At the DFT (r2SCAN) level, the (100) surface of LiFeO3 (Pnna) (7.1 Å film) (remark: not the ground state) shows an avg. NN distance rNN of 1.786 Å, a slab thickness between the outermost nuclei of 6.508 Å and a shortest interatomic distance of 1.668 Å. According to r2SCAN+SOC, the cubic TiTaNbIr (110) surface (#216) (8.9 Å thick) has a calculated bandgap energy of 0.00 eV. According to DFT (r2SCAN), the orthorhombic YSc2N3 (100) surface (#63) (11.4 Å thick) has a calculated smallest direct gap of 1.256 eV. According to DFT (LDA), a two-dimensional crystal of rhombohedral PtS2 (#166) (1L) (remark: doubtful) has a hole effective mass (harmonic mean over directions) of 0.754 m0. According to DFT (PBEsol), the hexagonal MgCu3Ga2 (10-10) surface (#194) (10.8 Å thick) has a calculated bandgap energy of 0.00 eV. At the vdW-DF-cx level, the hexagonal KHBr2 (11-20) surface (#194) (5.1 Å thick) shows an ionization potential of 6.75 eV. At the r2SCAN+rVV10 level, the cubic TiRhCoZn (110) surface (#216) (4.2 Å thick) shows a mean density of states in a window of roughly ±0.2 eV centred on EF of 0.664 states/eV per atom. According to M08-HX, a neutral S vacancy (site 2 of 4) in Cd4HgS4Se (Cm) (30-atom cell) has a calculated largest eigenvalue gap in the neighborhood of the Fermi level of 3.402 eV and a calculated E_gap (HOMO-LUMO) of 3.402 eV. According to rSCAN, orthorhombic Sr2CaMgCl8 (#71) has a conduction-band effective mass of 0.57 m0. According to DFT (LDA), a Bi_Si center in monoclinic Cu3Si (#12) (site fraction 1/8) has a mean density of states in a window of roughly ±0.4 eV centred on EF of 0.304 states/eV per atom. At the DFT (r2SCAN) level, MgY2Al (P4/mmm) shows a unit-cell edge length a of 5.196 Å and a c-axis lattice parameter of 3.730 Å. According to DFT (PBEsol), Hg3SSe2 (Cmc21) has an incompressibility of 54 GPa.